Calculations on Cs2RhBr5 [P4/mmm] (in the unit cell of Cs2RhCl5) with r²SCAN (remark: doubtful) yield a DOS near E_F (about ±0.2 eV) of 0.726 states/eV per atom.
With AM05, we obtain for CaNi2AlAs [I-4m2] a DOS near E_F (about ±0.2 eV) of 0.542 states/eV per atom.
With HSE, we obtain for Au4B [R-3m] a DOS near E_F (about ±0.2 eV) of 0.263 states/eV per atom.
With GGA-PBEsol, we obtain for LaRuC2 [Cmcm] (sheared by +1.5% between the [001] and [100] axes) a DOS near E_F (about ±0.2 eV) of 0.565 states/eV per atom, a strain energy per atom of 1.282 meV/atom and a shear stress component of 1.985 GPa.
Calculations on Zr2Ta2NbCo [C2/m] (under uniaxial strain of +1% in the [001] direction) with GGA-PBEsol yield a DOS near E_F (about ±0.2 eV) of 0.790 states/eV per atom, a strain energy per atom of 0.902 meV/atom and a tension-positive uniaxial stress of 1.616 GPa.
With r²SCAN, we obtain for Ti2Al2C3 [C2/m] (sheared by +4.5% between the [001] and [010] axes) a DOS near E_F (about ±0.2 eV) of 0.334 states/eV per atom, a strain energy per atom of 8.009 meV/atom and a shear stress component of 5.034 GPa.
With SCAN+rVV10, we obtain for AlInS2 [R-3m] a DOS near E_F (about ±0.2 eV) of 0.065 states/eV per atom.
Calculations on FeIrNiAl [Pmmm] with GGA-PBEsol yield a DOS near E_F (about ±0.2 eV) of 0.871 states/eV per atom, an average Fermi velocity of 2.807 10⁵ m/s, a spin polarization around the Fermi energy of -54.19 %, a VRH shear modulus G of 83.34 GPa, an isotropic Young's modulus in the Voigt–Reuss–Hill (VRH) scheme of 221.6 GPa and a highest spin magnetic moment among all atomic sites of 2.752 μB.
With LDA (VWN), we obtain for LiAu4 [Immm] a DOS near E_F (about ±0.2 eV) of 0.286 states/eV per atom.
With WC, we obtain for Ti2CoPd2Si4 [P-3m1] (in the unit cell of Ti2CoNi2Si4) a DOS near E_F (about ±0.2 eV) of 0.543 states/eV per atom.
Calculations on MoRu3Ni2 [Amm2] (under uniaxial strain of +1% in the [100] direction) with HISS (remark: doubtful: the k-mesh, or the interpolation on it, may be too coarse) yield a DOS near E_F (about ±0.2 eV) of 0.657 states/eV per atom.
With GGA-PBEsol, we obtain for MnFePtNi5 [P4/mmm] (in the unit cell of MnFeCoNi5) a DOS near E_F (about ±0.2 eV) of 0.885 states/eV per atom, a spin polarization around the Fermi energy of -21.45 % and a highest spin magnetic moment among all atomic sites of 3.084 μB.